Computed values

Task: estimate the DFT (PBEsol) result for KSc2AgS4 [P2/m].
Answer: cell volume per atom 20.5 A^3/atom

Task: estimate the DFT-LDA result for MgZnO2 [R3m] (at 6 GPa).
Answer: cell volume per atom 11.0 A^3/atom

Q: What does DFT (PBE) give for ErNi2Al3 [P6/mmm]?
A: The cell volume per atom is 15.7 A^3/atom.

Task: estimate the r2SCAN+rVV10 result for MoSeTe [R3m].
Answer: cell volume per atom 23.1 A^3/atom